r²SCAN+rVV10 gives InTi3S6 (#164) an ωp of 2.63 eV, a √⟨v_F²⟩ of 4.17 ×10⁵ m/s, an interconnect figure of merit ρλ of 32.7 ×10⁻¹⁶ Ω m², a plasma frequency along the direction where it is lowest of 0.58 eV, a ħω_p (max) of 3.19 eV and a ρ0λ along the best axis of 22.4 ×10⁻¹⁶ Ω m².
r²SCAN+rVV10 gives Y2Ru (#139) an ωp of 3.67 eV, a √⟨v_F²⟩ of 5.73 ×10⁵ m/s, an interconnect figure of merit ρλ of 21.6 ×10⁻¹⁶ Ω m², a plasma frequency along the direction where it is lowest of 3.10 eV, a ħω_p (max) of 4.59 eV and a ρ0λ along the best axis of 14.9 ×10⁻¹⁶ Ω m².
r²SCAN predicts that Y3Sc2Mg (#123) has an ωp of 2.26 eV, a √⟨v_F²⟩ of 2.88 ×10⁵ m/s, an interconnect figure of merit ρλ of 29.5 ×10⁻¹⁶ Ω m², a plasma frequency along the direction where it is lowest of 1.67 eV, a ħω_p (max) of 2.50 eV and a ρ0λ along the best axis of 24.5 ×10⁻¹⁶ Ω m².
r²SCAN predicts that ScZn5 (#12) has an ωp of 5.92 eV, a √⟨v_F²⟩ of 8.10 ×10⁵ m/s, an interconnect figure of merit ρλ of 11.9 ×10⁻¹⁶ Ω m², a plasma frequency along the direction where it is lowest of 5.28 eV, a ħω_p (max) of 6.83 eV and a ρ0λ along the best axis of 9.81 ×10⁻¹⁶ Ω m².
r²SCAN predicts that Mg4Pd3Ag (#166) has an ωp of 7.54 eV, a √⟨v_F²⟩ of 10.3 ×10⁵ m/s, an interconnect figure of merit ρλ of 9.18 ×10⁻¹⁶ Ω m², a plasma frequency along the direction where it is lowest of 7.27 eV, a ħω_p (max) of 7.67 eV and a ρ0λ along the best axis of 8.96 ×10⁻¹⁶ Ω m².
r²SCAN gives AgAu4Sn (#12) an ωp of 6.86 eV, a √⟨v_F²⟩ of 11.7 ×10⁵ m/s, an interconnect figure of merit ρλ of 12.8 ×10⁻¹⁶ Ω m², a plasma frequency along the direction where it is lowest of 6.27 eV, a ħω_p (max) of 7.15 eV and a ρ0λ along the best axis of 11.7 ×10⁻¹⁶ Ω m².
r²SCAN predicts that InNbS2 (P-6m2) has an ωp of 3.13 eV, a √⟨v_F²⟩ of 4.44 ×10⁵ m/s, an interconnect figure of merit ρλ of 25.9 ×10⁻¹⁶ Ω m², a plasma frequency along the direction where it is lowest of 2.57 eV, a ħω_p (max) of 3.38 eV and a ρ0λ along the best axis of 22.4 ×10⁻¹⁶ Ω m².
r²SCAN gives Zr3Ni8Ga (R3m) an ωp of 2.53 eV, a √⟨v_F²⟩ of 2.25 ×10⁵ m/s, an interconnect figure of merit ρλ of 18.2 ×10⁻¹⁶ Ω m², a plasma frequency along the direction where it is lowest of 2.52 eV, a ħω_p (max) of 2.55 eV and a ρ0λ along the best axis of 18.1 ×10⁻¹⁶ Ω m².
r²SCAN predicts that Ba8PtAu2In (#10) has an ωp of 1.74 eV, a √⟨v_F²⟩ of 2.61 ×10⁵ m/s, an interconnect figure of merit ρλ of 45.3 ×10⁻¹⁶ Ω m², a plasma frequency along the direction where it is lowest of 1.64 eV, a ħω_p (max) of 1.91 eV and a ρ0λ along the best axis of 37.7 ×10⁻¹⁶ Ω m².
r²SCAN predicts that MoIr2Si3 (#26) has an ωp of 3.28 eV, a √⟨v_F²⟩ of 2.80 ×10⁵ m/s, an interconnect figure of merit ρλ of 14.9 ×10⁻¹⁶ Ω m², a plasma frequency along the direction where it is lowest of 1.87 eV, a ħω_p (max) of 4.70 eV and a ρ0λ along the best axis of 8.51 ×10⁻¹⁶ Ω m².
r²SCAN gives BaIn (I4/mmm) an ωp of 2.74 eV, a √⟨v_F²⟩ of 3.73 ×10⁵ m/s, an interconnect figure of merit ρλ of 26.3 ×10⁻¹⁶ Ω m², a plasma frequency along the direction where it is lowest of 1.98 eV, a ħω_p (max) of 3.83 eV and a ρ0λ along the best axis of 13.8 ×10⁻¹⁶ Ω m².
r²SCAN gives Mg2Ir3Ge2 (#166) an ωp of 4.97 eV, a √⟨v_F²⟩ of 5.67 ×10⁵ m/s, an interconnect figure of merit ρλ of 13.7 ×10⁻¹⁶ Ω m², a plasma frequency along the direction where it is lowest of 2.01 eV, a ħω_p (max) of 5.91 eV and a ρ0λ along the best axis of 10.1 ×10⁻¹⁶ Ω m².
r²SCAN gives Ba3InNb2O9 (#164) an ωp of 1.76 eV, a √⟨v_F²⟩ of 3.03 ×10⁵ m/s, an interconnect figure of merit ρλ of 48.8 ×10⁻¹⁶ Ω m², a plasma frequency along the direction where it is lowest of 0.14 eV, a ħω_p (max) of 2.15 eV and a ρ0λ along the best axis of 32.6 ×10⁻¹⁶ Ω m².
r²SCAN gives CaAg3O4 (#223) an ωp of 2.97 eV, a √⟨v_F²⟩ of 3.63 ×10⁵ m/s and an interconnect figure of merit ρλ of 20.6 ×10⁻¹⁶ Ω m².
r²SCAN predicts that YCo3GeB (P6/mmm) has an ωp of 2.28 eV, a √⟨v_F²⟩ of 2.73 ×10⁵ m/s, an interconnect figure of merit ρλ of 29.8 ×10⁻¹⁶ Ω m², a plasma frequency along the direction where it is lowest of 1.84 eV, a ħω_p (max) of 2.96 eV and a ρ0λ along the best axis of 18.8 ×10⁻¹⁶ Ω m².
r²SCAN predicts that MgIrB4 (#55) has an ωp of 2.58 eV, a √⟨v_F²⟩ of 4.62 ×10⁵ m/s, an interconnect figure of merit ρλ of 36.4 ×10⁻¹⁶ Ω m², a plasma frequency along the direction where it is lowest of 2.32 eV, a ħω_p (max) of 2.97 eV and a ρ0λ along the best axis of 26.1 ×10⁻¹⁶ Ω m².
r²SCAN gives Ti4ZnSnC2 (#187) an ωp of 3.43 eV, a √⟨v_F²⟩ of 4.56 ×10⁵ m/s, an interconnect figure of merit ρλ of 19.8 ×10⁻¹⁶ Ω m², a plasma frequency along the direction where it is lowest of 1.28 eV, a ħω_p (max) of 4.10 eV and a ρ0λ along the best axis of 14.0 ×10⁻¹⁶ Ω m².
r²SCAN predicts that β-TiCu4 has an ωp of 3.29 eV, a √⟨v_F²⟩ of 3.28 ×10⁵ m/s, an interconnect figure of merit ρλ of 16.3 ×10⁻¹⁶ Ω m², a plasma frequency along the direction where it is lowest of 3.00 eV, a ħω_p (max) of 3.78 eV and a ρ0λ along the best axis of 12.8 ×10⁻¹⁶ Ω m².
r²SCAN predicts that Y2MgNi (#123) has an ωp of 4.07 eV, a √⟨v_F²⟩ of 4.68 ×10⁵ m/s, an interconnect figure of merit ρλ of 14.7 ×10⁻¹⁶ Ω m², a plasma frequency along the direction where it is lowest of 3.23 eV, a ħω_p (max) of 4.44 eV and a ρ0λ along the best axis of 13.2 ×10⁻¹⁶ Ω m².
r²SCAN+rVV10 gives ordered Y3AsTe1.5S0.5 (#12) an ωp of 2.78 eV, a √⟨v_F²⟩ of 4.78 ×10⁵ m/s, an interconnect figure of merit ρλ of 32.4 ×10⁻¹⁶ Ω m², a plasma frequency along the direction where it is lowest of 2.07 eV, a ħω_p (max) of 3.24 eV and a ρ0λ along the best axis of 24.9 ×10⁻¹⁶ Ω m².
r²SCAN predicts that ordered BaGa0.5Al3.5 (#115) has an ωp of 3.56 eV, a √⟨v_F²⟩ of 7.18 ×10⁵ m/s, an interconnect figure of merit ρλ of 30.0 ×10⁻¹⁶ Ω m², a plasma frequency along the direction where it is lowest of 1.92 eV, a ħω_p (max) of 4.14 eV and a ρ0λ along the best axis of 22.8 ×10⁻¹⁶ Ω m².
r²SCAN predicts that Sr3Al2Ge4 (#12) has an ωp of 3.69 eV, a √⟨v_F²⟩ of 5.87 ×10⁵ m/s, an interconnect figure of merit ρλ of 22.3 ×10⁻¹⁶ Ω m², a plasma frequency along the direction where it is lowest of 2.08 eV, a ħω_p (max) of 4.58 eV and a ρ0λ along the best axis of 14.8 ×10⁻¹⁶ Ω m².
r²SCAN gives Zr4Ga3 (#191) an ωp of 4.10 eV, a √⟨v_F²⟩ of 5.97 ×10⁵ m/s, an interconnect figure of merit ρλ of 18.8 ×10⁻¹⁶ Ω m², a plasma frequency along the direction where it is lowest of 3.31 eV, a ħω_p (max) of 5.33 eV and a ρ0λ along the best axis of 11.9 ×10⁻¹⁶ Ω m².
r²SCAN gives TiAu9 (#12) an ωp of 3.79 eV, a √⟨v_F²⟩ of 4.81 ×10⁵ m/s, an interconnect figure of merit ρλ of 17.9 ×10⁻¹⁶ Ω m², a plasma frequency along the direction where it is lowest of 3.33 eV, a ħω_p (max) of 4.14 eV and a ρ0λ along the best axis of 16.3 ×10⁻¹⁶ Ω m².
r²SCAN gives hafnium indium carbide (Hf2InC) (#160) an ωp of 3.96 eV, a √⟨v_F²⟩ of 7.20 ×10⁵ m/s, an interconnect figure of merit ρλ of 23.2 ×10⁻¹⁶ Ω m², a plasma frequency along the direction where it is lowest of 1.37 eV, a ħω_p (max) of 4.75 eV and a ρ0λ along the best axis of 16.1 ×10⁻¹⁶ Ω m².
r²SCAN+rVV10 predicts that AgSe6Br2 (#2) has an ωp of 0.33 eV, a √⟨v_F²⟩ of 1.23 ×10⁵ m/s, an interconnect figure of merit ρλ of 635 ×10⁻¹⁶ Ω m², a plasma frequency along the direction where it is lowest of 0.17 eV, a ħω_p (max) of 0.45 eV and a ρ0λ along the best axis of 379 ×10⁻¹⁶ Ω m².
r²SCAN predicts that Ca6IrAu (#163) has an ωp of 2.10 eV, a √⟨v_F²⟩ of 2.98 ×10⁵ m/s, an interconnect figure of merit ρλ of 35.9 ×10⁻¹⁶ Ω m², a plasma frequency along the direction where it is lowest of 2.08 eV, a ħω_p (max) of 2.14 eV and a ρ0λ along the best axis of 32.3 ×10⁻¹⁶ Ω m².
r²SCAN gives Lu3Ru2Pd (P4/mmm) an ωp of 4.64 eV, a √⟨v_F²⟩ of 6.66 ×10⁵ m/s, an interconnect figure of merit ρλ of 16.1 ×10⁻¹⁶ Ω m², a plasma frequency along the direction where it is lowest of 4.49 eV, a ħω_p (max) of 4.94 eV and a ρ0λ along the best axis of 15.7 ×10⁻¹⁶ Ω m².
r²SCAN gives Mo8Cr (#139) an ωp of 5.10 eV, a √⟨v_F²⟩ of 5.69 ×10⁵ m/s, an interconnect figure of merit ρλ of 12.0 ×10⁻¹⁶ Ω m², a plasma frequency along the direction where it is lowest of 4.86 eV, a ħω_p (max) of 5.55 eV and a ρ0λ along the best axis of 10.5 ×10⁻¹⁶ Ω m².
r²SCAN predicts that Ca5Pd2Au (I4/mcm) has an ωp of 2.75 eV, a √⟨v_F²⟩ of 3.54 ×10⁵ m/s, an interconnect figure of merit ρλ of 25.3 ×10⁻¹⁶ Ω m², a plasma frequency along the direction where it is lowest of 2.61 eV, a ħω_p (max) of 2.82 eV and a ρ0λ along the best axis of 24.9 ×10⁻¹⁶ Ω m².
r²SCAN predicts that MoPtSi (#62) has an ωp of 2.77 eV, a √⟨v_F²⟩ of 3.24 ×10⁵ m/s, an interconnect figure of merit ρλ of 21.8 ×10⁻¹⁶ Ω m², a plasma frequency along the direction where it is lowest of 2.44 eV, a ħω_p (max) of 3.17 eV and a ρ0λ along the best axis of 16.3 ×10⁻¹⁶ Ω m².
r²SCAN gives Mg3Rh4Ga (#166) an ωp of 6.08 eV, a √⟨v_F²⟩ of 7.24 ×10⁵ m/s, an interconnect figure of merit ρλ of 9.88 ×10⁻¹⁶ Ω m², a plasma frequency along the direction where it is lowest of 6.07 eV, a ħω_p (max) of 6.11 eV and a ρ0λ along the best axis of 9.68 ×10⁻¹⁶ Ω m².